Calculated properties

With hybrid DFT (HSE06), we obtain for B on C's site next to Be on Si's site in 4H-SiC (space group P63mc) (4H polytype, charge -2, spin 1/2, on the hexagonal site of Si and the quasi-cubic site of C, about Cs symmetry, nucleus: B with 3 Si at 1.91 Å and 1 Be at 2.12 Å, part of the defect and with the most spin) an e²qQ/h for ¹¹B of 2.19 MHz, an electric field gradient asymmetry parameter of 0.04, a spin density integrated over the atom's Voronoi cell of 0.493 electrons, a s-orbital spin population in the atom's PAW sphere of 0.025 electrons and an integrated p spin density inside the atomic PAW sphere of 0.252 electrons.

With r2SCAN on HSE06 geometries, we obtain for a magnesium atom occupying a boron lattice site in hexagonal boron nitride (at the measured lattice, charge 0, spin 1/2, about C1 symmetry, nucleus: B with 3 N at 1.41 to 1.47 Å, 3.97 Å from the atom with the most spin) an e²qQ/h for ¹¹B of 3.66 MHz and a spin density integrated over the atom's Voronoi cell of 0.007 electrons.

Calculations on a pair made of a boron atom occupying an aluminum lattice site and interstitial nitrogen in wurtzite aluminum nitride (charge +2, spin 1/2, about Cs symmetry, nucleus: B with 3 N at 1.45 to 1.47 Å, part of the defect, 1.45 Å from the atom with the most spin) with hybrid DFT (HSE06) yield an e²qQ/h for ¹¹B of 4.30 MHz, an electric field gradient asymmetry parameter of 0.36, a spin density integrated over the atom's Voronoi cell of -0.010 electrons, a s-orbital spin population in the atom's PAW sphere of -0.005 electrons and an integrated p spin density inside the atomic PAW sphere of -0.013 electrons.